Calculated properties

With PBEsol on rescaled r²SCAN geometries, we obtain for a free-standing 2.06 nm thick (0001) film of Pd2Al3 (space group P-3m1) (20 atomic layers, both faces Al-terminated and cut 1.02 Å above the next Pd layer) a N(E<sub>F</sub>) of 0.202 states/(eV atom).

Calculations on a freestanding (11-20) thin film (t = 1.13 nm) of molybdenum phosphide (space group P-6m2) (7 atomic layers, with 5.6 Cl atoms/nm² adsorbed in an ordered layer on the top face) with DFT (r2SCAN) (remark: magnetic here, unlike the bulk, perhaps spuriously; functionals differ widely on its moments) yield a density of states at the Fermi energy per conductor atom of 0.426 states/(eV atom).

Calculations on randomly distributed substitutional Cl on Ir sites in iridium (space group Fm-3m) (2.9 per 100 lattice sites) with LDA on PBEsol geometries yield a N(E<sub>F</sub>) of 0.90 states/(eV atom).

Calculations on randomly placed Ga atoms on Al sites in RuAl (space group Pm-3m) (6.1 per 100 lattice sites, or 12% of the Al sites) with DFT (PBEsol) yield a N(E<sub>F</sub>) of 0.78 states/(eV atom).